DFT results

r²SCAN+rVV10 gives BaAgBi2 [P4/nmm] a density of 8.60 g/cc.
r2SCAN gives Mg₈ZnIn₂ [Immm] an Im ε_inter at ħω = 3 eV of 7.1 and an Im ε_inter at ħω = 5 eV of 1.1.
r2SCAN gives Zr5Pb3 [P63/mcm] a N_4d(EF) of Zr in states/(eV·Zr atom) of 0.79, a N_6s(EF) of Pb in states/(eV·Pb atom) of 0.005 and a N_6p(EF) of Pb in states/(eV·Pb atom) of 0.075.
r2SCAN gives AgCo₂Se₄ [Fd3̄m] a net spin moment of 0.00 μB per atom.